First-principles data

Task: estimate the HSE result for a vacancy of B next to interstitial H in h-BN in P63/mmc (at the measured lattice, charge 0, spin 1, about C2v symmetry, nucleus: B with 3 N at 1.44 to 1.45 Å, 3.7 Å from the atom with the most spin, mean of 2 alike) (remark: in a test radical the isotropic part was over 25% off the all-electron value).
Answer: principal ¹¹B hyperfine value (smallest in size) 3.74 MHz, principal ¹¹B hyperfine value (middle in size) 4.01 MHz, principal ¹¹B hyperfine value (largest in size) 6.23 MHz and core-polarization part of the isotropic ¹¹B hyperfine coupling -0.35 MHz

Task: estimate the HSE result for a B-for-Si substitution in β-trisilicon tetranitride (charge 0, spin 1/2, about Cs symmetry, nucleus: B with 4 N at 1.57 to 1.74 Å, part of the defect, 1.74 Å from the atom with the most spin) (remark: in a test radical the isotropic part was over 25% off the all-electron value).
Answer: principal ¹¹B hyperfine value (smallest in size) -10.0 MHz, principal ¹¹B hyperfine value (middle in size) -14.4 MHz, principal ¹¹B hyperfine value (largest in size) -15.4 MHz and core-polarization part of the isotropic ¹¹B hyperfine coupling 1.54 MHz